At the r2SCAN level, Rb4CdF6 in R-3c shows a field gradient Vzz (Cd) of 0.08 ×10²¹ V/m², a field gradient's asymmetry (Cd) of 0.00, a field gradient Vzz (F) of 4.65 ×10²¹ V/m² and a field gradient's asymmetry (F) of 0.16.
At the r2SCAN level, RbNa2AsO4 in I-42m shows a field gradient Vzz (O) of 12.1 ×10²¹ V/m², a field gradient's asymmetry (O) of 0.04, a quadrupole coupling size (O) of 7.50 MHz and a highest NQR line (O) of 2.25 MHz.
At the r2SCAN level, Mg2NiIn2 in Ibam shows a field gradient Vzz (Mg) of -1.52 ×10²¹ V/m², a field gradient's asymmetry (Mg) of 0.91, a quadrupole coupling size (Mg) of 7.30 MHz, a highest NQR line (Mg) of 1.96 MHz, a field gradient Vzz (Ni) of 1.78 ×10²¹ V/m² and a field gradient's asymmetry (Ni) of 0.09.
At the r2SCAN level, LaSc2Fe9 in R-3m shows a field gradient Vzz (La) of -10.4 ×10²¹ V/m², a field gradient's asymmetry (La) of 0.00, a quadrupole coupling size (La) of 51.8 MHz, a highest NQR line (La) of 11.1 MHz, a field gradient Vzz (Sc) of 0.43 ×10²¹ V/m² and a field gradient's asymmetry (Sc) of 0.00.
At the r2SCAN level, BaFe2P4 in I4/mmm shows a field gradient Vzz (P) of -7.83 ×10²¹ V/m² and a field gradient's asymmetry (P) of 0.97.
According to r2SCAN, K3Mg2HgF9 in P-3m1 has a field gradient Vzz (Mg) of 0.136 ×10²¹ V/m², a field gradient's asymmetry (Mg) of 0.00, a quadrupole coupling size (Mg) of 0.654 MHz and a highest NQR line (Mg) of 0.196 MHz.
According to r2SCAN, Y6InP2S3 in C2/m has a field gradient Vzz (In) of 15.0 ×10²¹ V/m², a field gradient's asymmetry (In) of 0.38, a quadrupole coupling size (In) of 280 MHz, a highest NQR line (In) of 46.2 MHz, a field gradient Vzz (P) of 0.89 ×10²¹ V/m² and a field gradient's asymmetry (P) of 0.32.
At the r2SCAN level, AgTa4S8 in P63/mmc shows a field gradient Vzz (Ag) of -1.40 ×10²¹ V/m² and a field gradient's asymmetry (Ag) of 0.00.